Simulation summary

| compound | system | theory | d_min(La) at the lowest-energy domain-wall site [Å] | Q_B(La), lowest-energy site at the wall [e] | distance from La to its nearest bonded neighbour in the preferred domain [Å] | Bader charge of La in its preferred domain [e] |
|---|---|---|---|---|---|---|
| La_Hf–V_O complex at the 180° (010) domain wall in orthorhombic Pca2_1 Hf₀.₅Zr₀.₅O₂ | with the tetragonal pattern reversed and the polar layers in register, which is locally Pbca, cations ordered in planes that alternate along c, charge +1, defect at (0, 0, 0) and (0.25, -0.25, 0.25) of the non-polar parent's cell, 3-fold O site, one defect per 53 Å² of wall | r²SCAN+rVV10 | 2.21 | 2.11 | 2.21 | 2.11 |